Simulation summary

* CsCl-type CoFe: DFT-r2SCAN net moment 2.38 μB/atom; vs observed: saturation moment per atom = 2.35 μB (CsCl type (B2), atomically ordered)
* Fe7NiB4 (Amm2): PET-OMat-S (machine-learned potential) volume 9.0 Å³/atom
* Zr2Sn2SSe7 (Cm, No. 8), (100) in-plane biaxial strain of -4.5%, no out-of-plane cell relaxation: DFT (LDA) density of states within about 0.4 eV of the Fermi level 0.241 states/eV per atom
* TaGeSi (I4mm): DFT-PBEsol density 10.29 g/cm³, mean distance to the nearest neighbour 2.708 Å, lattice constant a 3.309 Å, lattice constant c 8.302 Å, mean distance from the Ta site to its 10 nearest neighbours 2.727 Å